formula	space group	measured	method	computed band gap [eV]
MgO	P4/mmm, tetragonal	MgO (magnesia, Fm-3m): band gap 7.8 eV	LDA+U	1.81